formula; space group; system; theory; r2SCAN+U BTE mode-averaged phonon linewidth normalized by frequency at 300 K with mass substitution on one element [%]; off-diagonal fraction of the phonon thermal conductivity at 300 K in an r2SCAN+U BTE calculation with the mass of one atomic species changed [%]; ratio of four-phonon to total scattering for heat-transporting modes at T = 300 K in an r2SCAN+U BTE calculation with the mass of one atomic species altered [%]; phonon MFP at 50% κL accumulation at 300 K from the r2SCAN+U BTE with the atomic mass of one element modified [nm]
rhombohedral NiMgO2; R-3m, #166; temperature: 300, mass of: Mg, mass: 58.7; Boltzmann equation in r2SCAN+U, with Mg's mass set to 58.7; 1.68; 0.99; 5.5; 75.3